Simulation summary

| compound | case | theory | remark | harmonic wavenumber [cm-1] |
|---|---|---|---|---|
| SiO₂(101) (α-cristobalite, 4.9 single silanols/nm²) | band of the O-H stretch of weakly hydrogen-bonded OH bonded to Al and Si (one mode per cell) at the reacting site after the step O-SiMe3* + AlMe2(OiPr) → O-AlMe(OiPr)* + SiMe4 (earlier: SiMe3(NMe2) binds at O-H and loses NMe2 as HNMe2), A_cell = 1.6 nm² | rev-vdW-DF2 | such values missed their lab check in r2SCAN+rVV10; the product may have lower forms | 3440 |